Simulation summary

InSb₅Se₄Te₅, sheet | PBEsol (remark: doubtful) | IP: 4.9 eV
HfCu₂Si₂ (I4/mmm), Pb-on-Si substitution, substitution level 1/10 | r2SCAN | substitution energy E_sub: 2.7 eV
MgHf₂In₃ (P4/mmm), (110) facet, 4.4 Å slab | MACE-MPA-0 (machine-learned potential) | surface energy per unit area: 1.0 J/m2
NaH2S2O4 (C2) | MS0 | calculated largest Eg near the Fermi energy: 4.719 eV | calculated E_LUMO − E_HOMO: 4.719 eV
La3Au8In3 (C2/m), neutral Au vacancy (6-fold site), 28-atom cell | HSE06 | density of states within about 0.4 eV of the Fermi energy: 0.457 states/eV per atom
FeBi2F8 (C2/m), (001) surface, 8.8 Å film | WC | maximum local spin moment: 3.530 Bohr magnetons
BaMn2Sn2 (I4/mmm), neutral Sn vacancy, 25-atom cell, from the pure elements | HSE06 (remark: doubtful: it includes the strain energy of another functional's geometry) | formation enthalpy: 3.2 eV
Y₆PdBi₂ (P31m), neutral Bi self-interstitial, 27-atom cell, μi = μi(pure element) | PET-OMat-S (machine-learned potential) (remark: doubtful: a label or description may not fit the structure that was computed) | formation enthalpy: 0.4 eV